C3H3S2I [Cmcm] by r²SCAN+D4 -> density 2.29 g/cc, decomposition energy ΔEd (compound minus competing phases) 165 meV atom⁻¹